Calculated properties

formula	space group	system	theory	remark	result
TlLuTe2	R-3m	F on Te's site	r2SCAN+rVV10 with HSE06 band edges	-	unpaired electron count at charge +1 0.00; unpaired electron count at charge 0 1
SrB2S4	#14	V_B defect, atomic position 4e: 0.47, 0.58, 0.57	r2SCAN with HSE06 band edges	further charges may be stable	ZPL position for electron capture by a center of charge -2 1.46 eV; Franck–Condon shift for electron capture at charge -2 0.77 eV; average phonon energy ⟨ħω⟩ for electron trapping at a defect of charge -2 37 meV; Huang–Rhys factor S (lower bound, electron capture, q = -2) 20.9; classical barrier for nonradiative electron capture in the -2 charge state 0.15 eV; emission maximum assuming radiative electron capture by a center of charge -2 0.68 eV
Sn6SiO8	#216	V_O defect, Wyckoff position 16e (0.9, 0.9, 0.9), at the chemical potential limit most favorable to the defect	r2SCAN with HSE06 band edges	further charges may be stable; The perfect crystal gains by a distortion that a defect or a carrier set off in another calculation, so it is probably unstable at 0 K, and these numbers are for the undistorted form	formation energy E_f of the defect with charge +2 for a Fermi level at the top of the valence band -0.55 eV; formation energy E_f of the defect with charge +1 for a Fermi level at the top of the valence band 0.13 eV; formation energy E_f of the defect with charge 0 for a Fermi level at the top of the valence band 0.92 eV; formation energy E_f of the defect with charge -1 for a Fermi level at the top of the valence band 2.86 eV; formation energy E_f of the defect with charge -2 for a Fermi level at the top of the valence band 4.79 eV
orthorhombic silver sulfate	-	F_O defect, optimal growth conditions for forming the defect	r2SCAN with HSE06 band edges	-	energy of defect formation with the Fermi level at the gap centre 1.27 eV
MgMo3S4	P-1	P on S's site, site 2i at 0.29 0.36 0.64, in the growth that favours it most	r2SCAN with HSE06 band edges	further charges may be stable	energy of defect formation with the Fermi level at the gap centre 1.12 eV
GdPd2Ge2	#139	(101)-oriented surface, terminated by Pd over Ge	DFT (r2SCAN)	-	work function Φ 4.81 eV
monoclinic gallium oxide	-	nearest-neighbor C_O–Ti_Ga pair	PBE0	the host may rearrange around C_O–Ti_Ga(+5); C_O–Ti_Ga(+5) may not be converged	pairing energy for (C_O–Ti_Ga) (q = +5) from C_O (q = +4) + Ti_Ga (q = +1) (> 0 is attractive) -1.75 eV
Ag3Sn2Ge3P6	#217	(110)-oriented surface, terminated by a half layer of Ag over Ag2Sn2P2, from the bulk band edges	DFT (r2SCAN)	-	ionization potential 4.30 eV
InSnBr4Cl	C2/m	-	r2SCAN+rVV10	-	formation energy relative to the convex hull 97 meV per atom; cohesive energy of the solid 2.83 eV atom⁻¹; D_calc 3.66 g/cc; formation energy per atom including spin-orbit coupling -0.917 eV atom⁻¹
RhPtIn4	P4/mmm	(101) surface, ending in 2 In over RhPt	DFT (r2SCAN)	-	scalar surface stress ½ Tr f (positive if tensile) 0.4 N/m
Ag2ZnSiS4	#31	H_i defect	hybrid DFT (HSE06)	-	ε(-1/+1) − Ev 1.65 eV; Ec − ε(-1/+1) 0.89 eV
Lu2WO6	P2/c	-	r2SCAN with HSE06 band edges	-	p-type pinning energy E_pin(p) − E_VBM 1.59 eV
Ti3Ni4P4	#6	(10-1)-oriented surface, terminated by a half layer of P over Ti	DFT (r2SCAN)	-	work function Φ 4.23 eV
diamond cubic Si	Fd-3m	Bi on Si's site next to Pt on Si's site	hybrid DFT (HSE06)	-	pairing energy for (Bi_Si–Pt_Si) (q = +1) from Bi_Si (q = +1) + Pt_Si (q = 0) (> 0 is attractive) 0.11 eV; pairing energy for (Bi_Si–Pt_Si) (q = 0) from Bi_Si (q = +1) + Pt_Si (q = -1) (> 0 is attractive) 0.45 eV
Y4C7	P21/c	N on C's site, site 4e at 0.21 0.12 0.95	DD-RSH-CAM	-	ε(0/+1) − Ev 1.11 eV; Ec − ε(0/+1) 0.01 eV
sapphire (alumina)	-	nearest-neighbor Zn_Al–V_O pair	PBE0	-	pairing energy for (Zn_Al–V_O) (q = +2) from Zn_Al (q = 0) + V_O (q = +2) (> 0 is attractive) 0.79 eV; pairing energy for (Zn_Al–V_O) (q = +1) from Zn_Al (q = -1) + V_O (q = +2) (> 0 is attractive) 1.57 eV; pairing energy for (Zn_Al–V_O) (q = 0) from Zn_Al (q = -1) + V_O (q = +1) (> 0 is attractive) 1.24 eV; pairing energy for (Zn_Al–V_O) (q = -1) from Zn_Al (q = -1) + V_O (q = 0) (> 0 is attractive) 1.32 eV